Relaxed structures from a DFT study of these cases:
- the reaction Sn(SCH3)2* + CH3SH(g) → Sn(SCH3)3* + H* (on O) at a top Sn atom (originally bonded to 5 O) on bare rutile SnO2(110)
- a top Sn atom (originally bonded to 5 O) carrying 2 SCH3 (the surface has 2 H on its O atoms) on bare rutile SnO2(110)
- a top Sn atom (originally bonded to 5 O) carrying 3 SCH3 (the surface has 3 H on its O atoms) on bare rutile SnO2(110)

They can include metastable forms and reference structures, such as a clean host or a free molecule. Learned potentials proposed many of the starting structures, and made any amorphous part.

A slab (C3H12O96S3Sn48), relaxed in r2SCAN+rVV10 with the first 72 atoms held:
162
Lattice="11.7086 0 0 4.0184 10.9974 0 0 0 32.5" pbc="T T F"
O 7.163 0.916 6
O 9.784 2.749 6
O 12.405 4.582 6
O 3.318 6.415 6
O 5.939 8.248 6
O 8.56 10.081 6
Sn 5.852 0 7.164
Sn 8.473 1.833 7.164
Sn 11.095 3.666 7.164
Sn 13.716 5.498 7.164
Sn 4.628 7.331 7.164
Sn 7.25 9.164 7.164
O 9.682 0.104 7.285
O 4.644 1.728 7.286
O 12.303 1.937 7.285
O 7.265 3.561 7.286
O 3.216 3.77 7.285
O 9.886 5.394 7.286
O 5.837 5.603 7.285
O 12.507 7.226 7.286
O 8.458 7.436 7.285
O 3.42 9.059 7.286
O 11.079 9.269 7.285
O 6.041 10.892 7.286
Sn 11.706 0 7.57
Sn 2.619 1.833 7.57
Sn 5.24 3.666 7.57
Sn 7.861 5.498 7.57
Sn 10.482 7.331 7.57
Sn 13.104 9.164 7.57
O 7.163 0.916 8.616
O 9.784 2.749 8.616
O 12.405 4.582 8.616
O 3.318 6.415 8.616
O 5.939 8.248 8.616
O 8.56 10.08 8.616
O 11.706 0 9.556
O 2.619 1.833 9.556
O 5.24 3.666 9.556
O 7.861 5.499 9.556
O 10.482 7.332 9.556
O 13.103 9.165 9.556
Sn 7.163 0.916 10.634
Sn 9.784 2.749 10.634
Sn 12.405 4.582 10.634
Sn 3.317 6.415 10.634
Sn 5.939 8.248 10.634
Sn 8.56 10.081 10.634
O 9.226 0.756 10.745
O 5.099 1.077 10.744
O 11.847 2.589 10.745
O 7.72 2.91 10.744
O 2.76 4.421 10.745
O 10.341 4.743 10.744
O 5.381 6.254 10.745
O 12.962 6.576 10.744
O 8.002 8.087 10.745
O 3.875 8.409 10.744
O 10.623 9.92 10.745
O 6.496 10.242 10.744
Sn 1.308 0.916 10.898
Sn 3.929 2.749 10.898
Sn 6.551 4.582 10.898
Sn 9.172 6.415 10.898
Sn 11.793 8.248 10.898
Sn 14.414 10.081 10.898
O 11.706 0 12.166
O 2.619 1.833 12.166
O 5.24 3.666 12.166
O 7.861 5.498 12.166
O 10.482 7.331 12.166
O 13.104 9.164 12.166
O 7.204 0.916 12.727
O 3.316 6.392 12.728
O 5.933 8.235 12.724
O 8.564 10.073 12.714
O 9.816 2.729 12.753
O 12.401 4.552 12.758
Sn 5.871 0.001 13.968
Sn 2.012 5.48 14.026
Sn 4.617 7.316 14.008
Sn 7.249 9.152 13.981
O 4.697 1.667 14.094
Sn 8.502 1.843 14.057
O 7.317 3.508 14.09
Sn 11.088 3.646 14.088
O 5.797 5.654 14.145
O 12.532 7.154 14.122
O 8.418 7.486 14.149
O 3.458 8.998 14.101
O 11.049 9.322 14.137
O 6.08 10.825 14.135
O 9.654 0.142 14.196
Sn 2.644 1.814 14.225
O 12.285 1.962 14.22
Sn 5.265 3.655 14.229
O 3.195 3.807 14.183
O 9.931 5.349 14.159
Sn 7.867 5.486 14.225
Sn 10.484 7.33 14.24
Sn 13.108 9.138 14.217
Sn 4.019 10.975 14.235
O 7.137 0.92 15.332
O 5.93 8.259 15.337
O 8.554 10.093 15.31
O 9.75 2.802 15.424
O 12.397 4.617 15.381
O 3.267 6.48 15.354
O 2.778 1.701 16.247
O 5.386 3.6 16.229
H 12.697 4.147 16.191
O 7.841 5.496 16.236
O 13.125 9.047 16.23
O 10.449 7.417 16.265
O 4.063 10.81 16.273
Sn 7.191 0.938 17.32
O 11.897 2.556 17.318
Sn 5.89 8.228 17.321
Sn 8.531 10.131 17.286
O 9.211 0.755 17.431
O 2.8 4.423 17.374
Sn 3.208 6.328 17.369
Sn 1.295 0.959 17.496
Sn 9.924 2.78 17.518
O 5.135 1.045 17.636
Sn 3.985 2.842 17.585
O 5.316 6.294 17.57
Sn 9.124 6.426 17.571
O 7.95 8.185 17.596
O 10.559 9.971 17.599
Sn 14.355 10.034 17.62
O 6.486 10.211 17.642
O 7.792 2.848 17.654
Sn 6.577 4.573 17.722
O 10.405 4.807 17.733
O 3.873 8.335 17.684
Sn 11.818 8.262 17.672
O 12.997 6.579 18.019
O 2.645 1.805 18.853
O 5.258 3.65 18.884
O 7.831 5.61 18.86
O 10.534 7.221 18.851
O 13.015 9.315 18.874
O 4.037 10.981 18.891
H 2.253 2.513 19.434
Sn 11.586 5.401 19.353
H 11.296 0.608 19.513
H 3.878 5.182 19.879
S 10.409 2.68 19.966
H 2.677 6.474 20.337
H 8.379 3.905 20.416
S 1.727 4.239 20.498
C 3.067 5.476 20.549
H 8.204 2.165 20.81
C 8.862 3.032 20.853
H 8.625 6.629 20.87
H 9.685 8.029 21.202
C 9.391 7.035 21.529
H 3.453 5.481 21.568
S 10.833 5.932 21.619
H 9.135 3.243 21.886
H 9.004 7.085 22.548

A slab (C3H12O96S3Sn48), relaxed in r2SCAN+rVV10 with the first 72 atoms held:
162
Lattice="11.7086 0 0 4.0184 10.9974 0 0 0 32.5" pbc="T T F"
O 7.163 0.916 6
O 9.784 2.749 6
O 12.405 4.582 6
O 3.318 6.415 6
O 5.939 8.248 6
O 8.56 10.081 6
Sn 5.852 0 7.164
Sn 8.473 1.833 7.164
Sn 11.095 3.666 7.164
Sn 13.716 5.498 7.164
Sn 4.628 7.331 7.164
Sn 7.25 9.164 7.164
O 9.682 0.104 7.285
O 4.644 1.728 7.286
O 12.303 1.937 7.285
O 7.265 3.561 7.286
O 3.216 3.77 7.285
O 9.886 5.394 7.286
O 5.837 5.603 7.285
O 12.507 7.226 7.286
O 8.458 7.436 7.285
O 3.42 9.059 7.286
O 11.079 9.269 7.285
O 6.041 10.892 7.286
Sn 11.706 0 7.57
Sn 2.619 1.833 7.57
Sn 5.24 3.666 7.57
Sn 7.861 5.498 7.57
Sn 10.482 7.331 7.57
Sn 13.104 9.164 7.57
O 7.163 0.916 8.616
O 9.784 2.749 8.616
O 12.405 4.582 8.616
O 3.318 6.415 8.616
O 5.939 8.248 8.616
O 8.56 10.08 8.616
O 11.706 0 9.556
O 2.619 1.833 9.556
O 5.24 3.666 9.556
O 7.861 5.499 9.556
O 10.482 7.332 9.556
O 13.103 9.165 9.556
Sn 7.163 0.916 10.634
Sn 9.784 2.749 10.634
Sn 12.405 4.582 10.634
Sn 3.317 6.415 10.634
Sn 5.939 8.248 10.634
Sn 8.56 10.081 10.634
O 9.226 0.756 10.745
O 5.099 1.077 10.744
O 11.847 2.589 10.745
O 7.72 2.91 10.744
O 2.76 4.421 10.745
O 10.341 4.743 10.744
O 5.381 6.254 10.745
O 12.962 6.576 10.744
O 8.002 8.087 10.745
O 3.875 8.409 10.744
O 10.623 9.92 10.745
O 6.496 10.242 10.744
Sn 1.308 0.916 10.898
Sn 3.929 2.749 10.898
Sn 6.551 4.582 10.898
Sn 9.172 6.415 10.898
Sn 11.793 8.248 10.898
Sn 14.414 10.081 10.898
O 11.706 0 12.166
O 2.619 1.833 12.166
O 5.24 3.666 12.166
O 7.861 5.498 12.166
O 10.482 7.331 12.166
O 13.104 9.164 12.166
O 7.205 0.916 12.728
O 3.316 6.392 12.729
O 5.932 8.234 12.724
O 8.564 10.072 12.713
O 9.816 2.73 12.754
O 12.401 4.553 12.759
Sn 5.871 0.001 13.966
Sn 2.012 5.481 14.03
Sn 4.617 7.315 14.01
Sn 7.249 9.151 13.98
O 4.697 1.666 14.093
Sn 8.503 1.844 14.059
O 7.317 3.508 14.09
Sn 11.089 3.646 14.089
O 5.798 5.654 14.146
O 12.531 7.155 14.125
O 8.418 7.486 14.148
O 3.458 8.998 14.098
O 11.047 9.321 14.137
O 6.08 10.825 14.134
O 9.654 0.144 14.19
Sn 2.645 1.814 14.225
O 12.286 1.962 14.22
Sn 5.264 3.655 14.23
O 3.194 3.806 14.181
O 9.931 5.349 14.16
Sn 7.867 5.485 14.227
Sn 10.483 7.329 14.239
Sn 13.108 9.14 14.214
Sn 4.019 10.974 14.232
O 7.136 0.92 15.331
O 5.932 8.257 15.338
O 8.553 10.091 15.308
O 9.752 2.804 15.427
O 12.395 4.617 15.381
O 3.27 6.478 15.356
O 2.781 1.695 16.248
O 5.386 3.597 16.231
H 12.701 4.152 16.19
O 7.843 5.494 16.24
O 13.123 9.062 16.222
O 10.44 7.415 16.267
O 4.062 10.807 16.268
Sn 7.191 0.939 17.319
O 11.9 2.553 17.317
O 2.794 4.417 17.347
Sn 5.891 8.222 17.322
Sn 8.531 10.127 17.283
O 9.21 0.753 17.428
Sn 3.209 6.325 17.374
Sn 1.294 0.951 17.487
Sn 9.93 2.774 17.526
O 5.133 1.04 17.641
Sn 3.986 2.84 17.59
O 5.316 6.29 17.573
Sn 9.126 6.419 17.575
O 7.952 8.181 17.604
O 10.558 9.97 17.593
Sn 14.356 10.032 17.62
O 6.486 10.206 17.64
O 7.797 2.848 17.653
Sn 6.574 4.57 17.73
O 3.874 8.334 17.676
Sn 11.819 8.268 17.653
O 10.407 4.801 17.761
O 12.983 6.582 17.954
O 2.629 1.802 18.856
O 5.261 3.637 18.886
O 7.833 5.607 18.864
O 10.548 7.223 18.855
O 13.009 9.314 18.867
O 4.036 10.977 18.887
H 2.211 2.535 19.382
Sn 11.595 5.434 19.358
H 11.283 0.612 19.498
S 10.382 2.621 19.981
S 1.996 4.473 20.175
H 8.344 3.826 20.435
H 8.124 2.063 20.652
C 8.791 2.908 20.813
H 8.576 6.673 20.792
H 9.718 8.001 21.157
C 9.346 7.031 21.473
S 10.705 5.833 21.614
H 9.001 3.016 21.875
C 1.624 4.069 21.906
H 12.437 3.453 21.976
H 2.485 3.496 22.254
H 13.221 4.969 22.503
H 8.937 7.102 22.481

A slab (C3H12O96S3Sn48), relaxed in r2SCAN+rVV10 with the first 72 atoms held:
162
Lattice="11.7086 0 0 4.0184 10.9974 0 0 0 32.5" pbc="T T F"
O 7.163 0.916 6
O 9.784 2.749 6
O 12.405 4.582 6
O 3.318 6.415 6
O 5.939 8.248 6
O 8.56 10.081 6
Sn 5.852 0 7.164
Sn 8.473 1.833 7.164
Sn 11.095 3.666 7.164
Sn 13.716 5.498 7.164
Sn 4.628 7.331 7.164
Sn 7.25 9.164 7.164
O 9.682 0.104 7.285
O 4.644 1.728 7.286
O 12.303 1.937 7.285
O 7.265 3.561 7.286
O 3.216 3.77 7.285
O 9.886 5.394 7.286
O 5.837 5.603 7.285
O 12.507 7.226 7.286
O 8.458 7.436 7.285
O 3.42 9.059 7.286
O 11.079 9.269 7.285
O 6.041 10.892 7.286
Sn 11.706 0 7.57
Sn 2.619 1.833 7.57
Sn 5.24 3.666 7.57
Sn 7.861 5.498 7.57
Sn 10.482 7.331 7.57
Sn 13.104 9.164 7.57
O 7.163 0.916 8.616
O 9.784 2.749 8.616
O 12.405 4.582 8.616
O 3.318 6.415 8.616
O 5.939 8.248 8.616
O 8.56 10.08 8.616
O 11.706 0 9.556
O 2.619 1.833 9.556
O 5.24 3.666 9.556
O 7.861 5.499 9.556
O 10.482 7.332 9.556
O 13.103 9.165 9.556
Sn 7.163 0.916 10.634
Sn 9.784 2.749 10.634
Sn 12.405 4.582 10.634
Sn 3.317 6.415 10.634
Sn 5.939 8.248 10.634
Sn 8.56 10.081 10.634
O 9.226 0.756 10.745
O 5.099 1.077 10.744
O 11.847 2.589 10.745
O 7.72 2.91 10.744
O 2.76 4.421 10.745
O 10.341 4.743 10.744
O 5.381 6.254 10.745
O 12.962 6.576 10.744
O 8.002 8.087 10.745
O 3.875 8.409 10.744
O 10.623 9.92 10.745
O 6.496 10.242 10.744
Sn 1.308 0.916 10.898
Sn 3.929 2.749 10.898
Sn 6.551 4.582 10.898
Sn 9.172 6.415 10.898
Sn 11.793 8.248 10.898
Sn 14.414 10.081 10.898
O 11.706 0 12.166
O 2.619 1.833 12.166
O 5.24 3.666 12.166
O 7.861 5.498 12.166
O 10.482 7.331 12.166
O 13.104 9.164 12.166
O 7.204 0.916 12.727
O 3.316 6.392 12.728
O 5.933 8.235 12.724
O 8.564 10.072 12.714
O 9.816 2.729 12.753
O 12.401 4.551 12.758
Sn 5.872 0 13.967
Sn 2.012 5.48 14.027
Sn 4.617 7.315 14.009
Sn 7.249 9.152 13.981
O 4.697 1.667 14.094
Sn 8.502 1.843 14.057
O 7.317 3.508 14.09
Sn 11.088 3.646 14.088
O 5.797 5.654 14.145
O 12.532 7.154 14.121
O 8.418 7.486 14.149
O 3.458 8.998 14.1
O 11.049 9.321 14.137
O 6.08 10.825 14.135
O 9.654 0.142 14.195
Sn 2.645 1.814 14.225
O 12.286 1.962 14.219
Sn 5.265 3.655 14.229
O 3.195 3.806 14.183
O 9.931 5.349 14.158
Sn 7.868 5.486 14.226
Sn 10.485 7.33 14.24
Sn 13.108 9.138 14.217
Sn 4.019 10.975 14.234
O 7.137 0.92 15.332
O 5.93 8.258 15.337
O 8.554 10.093 15.309
O 9.75 2.803 15.424
O 12.397 4.617 15.381
O 3.267 6.479 15.354
O 2.778 1.7 16.247
O 5.387 3.601 16.229
H 12.694 4.144 16.19
O 7.842 5.496 16.237
O 13.126 9.045 16.23
O 10.45 7.416 16.264
O 4.064 10.809 16.272
Sn 7.192 0.938 17.32
O 11.899 2.556 17.315
Sn 5.891 8.228 17.322
Sn 8.531 10.131 17.286
O 9.211 0.755 17.428
O 2.8 4.423 17.375
Sn 3.21 6.328 17.37
Sn 1.296 0.959 17.495
Sn 9.925 2.781 17.518
O 5.136 1.045 17.635
Sn 3.986 2.842 17.585
O 5.318 6.294 17.572
Sn 9.125 6.426 17.572
O 7.95 8.185 17.596
O 10.56 9.972 17.597
Sn 14.356 10.035 17.62
O 6.486 10.211 17.642
O 7.793 2.848 17.654
Sn 6.578 4.573 17.724
O 10.406 4.807 17.735
O 3.873 8.335 17.684
Sn 11.818 8.264 17.671
O 12.999 6.58 18.023
O 10.534 7.224 18.849
O 2.647 1.804 18.852
O 5.258 3.65 18.884
O 7.833 5.61 18.861
O 13.015 9.316 18.873
O 4.037 10.982 18.89
H 2.254 2.512 19.434
Sn 11.591 5.405 19.352
H 11.295 0.61 19.511
H 3.872 5.183 19.87
S 10.407 2.67 19.965
H 2.672 6.47 20.347
H 8.395 3.916 20.436
S 1.726 4.234 20.499
C 3.065 5.471 20.548
H 8.189 2.17 20.78
C 8.861 3.023 20.852
H 8.636 6.661 20.863
H 9.715 8.045 21.203
C 9.406 7.055 21.525
H 3.461 5.468 21.564
S 10.833 5.932 21.616
H 9.131 3.199 21.891
H 9.017 7.106 22.543

A slab (C3H12O96S3Sn48), relaxed in r2SCAN+rVV10 with the first 72 atoms held:
162
Lattice="11.7086 0 0 4.0184 10.9974 0 0 0 32.5" pbc="T T F"
O 7.163 0.916 6
O 9.784 2.749 6
O 12.405 4.582 6
O 3.318 6.415 6
O 5.939 8.248 6
O 8.56 10.081 6
Sn 5.852 0 7.164
Sn 8.473 1.833 7.164
Sn 11.095 3.666 7.164
Sn 13.716 5.498 7.164
Sn 4.628 7.331 7.164
Sn 7.25 9.164 7.164
O 9.682 0.104 7.285
O 4.644 1.728 7.286
O 12.303 1.937 7.285
O 7.265 3.561 7.286
O 3.216 3.77 7.285
O 9.886 5.394 7.286
O 5.837 5.603 7.285
O 12.507 7.226 7.286
O 8.458 7.436 7.285
O 3.42 9.059 7.286
O 11.079 9.269 7.285
O 6.041 10.892 7.286
Sn 11.706 0 7.57
Sn 2.619 1.833 7.57
Sn 5.24 3.666 7.57
Sn 7.861 5.498 7.57
Sn 10.482 7.331 7.57
Sn 13.104 9.164 7.57
O 7.163 0.916 8.616
O 9.784 2.749 8.616
O 12.405 4.582 8.616
O 3.318 6.415 8.616
O 5.939 8.248 8.616
O 8.56 10.08 8.616
O 11.706 0 9.556
O 2.619 1.833 9.556
O 5.24 3.666 9.556
O 7.861 5.499 9.556
O 10.482 7.332 9.556
O 13.103 9.165 9.556
Sn 7.163 0.916 10.634
Sn 9.784 2.749 10.634
Sn 12.405 4.582 10.634
Sn 3.317 6.415 10.634
Sn 5.939 8.248 10.634
Sn 8.56 10.081 10.634
O 9.226 0.756 10.745
O 5.099 1.077 10.744
O 11.847 2.589 10.745
O 7.72 2.91 10.744
O 2.76 4.421 10.745
O 10.341 4.743 10.744
O 5.381 6.254 10.745
O 12.962 6.576 10.744
O 8.002 8.087 10.745
O 3.875 8.409 10.744
O 10.623 9.92 10.745
O 6.496 10.242 10.744
Sn 1.308 0.916 10.898
Sn 3.929 2.749 10.898
Sn 6.551 4.582 10.898
Sn 9.172 6.415 10.898
Sn 11.793 8.248 10.898
Sn 14.414 10.081 10.898
O 11.706 0 12.166
O 2.619 1.833 12.166
O 5.24 3.666 12.166
O 7.861 5.498 12.166
O 10.482 7.331 12.166
O 13.104 9.164 12.166
O 7.205 0.916 12.728
O 3.316 6.392 12.729
O 5.932 8.234 12.724
O 8.564 10.072 12.713
O 9.816 2.73 12.754
O 12.401 4.553 12.759
Sn 5.872 0.001 13.966
Sn 2.012 5.481 14.03
Sn 4.617 7.315 14.01
Sn 7.249 9.151 13.98
O 4.697 1.666 14.092
Sn 8.503 1.844 14.059
O 7.317 3.508 14.09
Sn 11.089 3.646 14.089
O 5.798 5.654 14.146
O 12.531 7.155 14.124
O 8.418 7.486 14.148
O 3.458 8.998 14.098
O 11.048 9.321 14.137
O 6.08 10.825 14.134
O 9.654 0.144 14.19
Sn 2.645 1.814 14.225
O 12.286 1.961 14.22
Sn 5.264 3.655 14.23
O 3.194 3.806 14.181
O 9.931 5.349 14.159
Sn 7.868 5.485 14.227
Sn 10.483 7.329 14.239
Sn 13.108 9.14 14.214
Sn 4.019 10.974 14.232
O 7.136 0.92 15.331
O 5.932 8.257 15.338
O 8.553 10.091 15.308
O 9.752 2.804 15.427
O 12.395 4.617 15.381
O 3.27 6.478 15.356
O 2.78 1.696 16.247
O 5.386 3.597 16.23
H 12.699 4.15 16.19
O 7.844 5.493 16.24
O 13.124 9.06 16.222
O 10.441 7.415 16.266
O 4.062 10.807 16.268
Sn 7.191 0.94 17.319
O 11.9 2.553 17.318
O 2.795 4.417 17.349
Sn 5.892 8.222 17.322
Sn 8.53 10.127 17.283
O 9.21 0.753 17.427
Sn 3.21 6.325 17.374
Sn 1.293 0.951 17.488
Sn 9.93 2.775 17.526
O 5.133 1.04 17.64
Sn 3.986 2.84 17.59
O 5.317 6.29 17.572
Sn 9.127 6.419 17.576
O 7.953 8.181 17.603
O 10.558 9.971 17.592
Sn 14.355 10.032 17.62
O 6.486 10.205 17.64
O 7.797 2.848 17.652
Sn 6.574 4.569 17.73
O 3.874 8.334 17.677
Sn 11.818 8.269 17.654
O 10.41 4.802 17.761
O 12.984 6.583 17.959
O 2.629 1.801 18.855
O 5.261 3.637 18.886
O 7.833 5.606 18.863
O 10.547 7.224 18.854
O 13.009 9.314 18.867
O 4.036 10.976 18.887
H 2.212 2.537 19.381
Sn 11.605 5.435 19.354
H 11.282 0.61 19.499
S 10.381 2.621 19.981
S 1.999 4.463 20.176
H 8.347 3.837 20.432
H 8.123 2.076 20.667
C 8.794 2.92 20.817
H 8.583 6.631 20.794
H 9.69 7.988 21.157
C 9.344 7.009 21.473
S 10.734 5.847 21.615
H 9.009 3.037 21.877
C 1.616 4.04 21.902
H 12.401 3.467 21.962
H 2.448 3.42 22.234
H 13.257 4.933 22.517
H 8.933 7.069 22.481
